Computed values

When Mn3TeO8 (C2/m) is calculated with HSE06, the size of the largest magnetic moment inside any manganese atomic sphere is 3.32 μ_B.